Calculated properties

formula & space group & system & theory & substitution energy [eV] \\
\hline
RhCu8 & I4/mmm & Ag substituting for Cu (next to 10 Cu and 2 Rh), 1 in 24 & HSE06 & 0.45 \\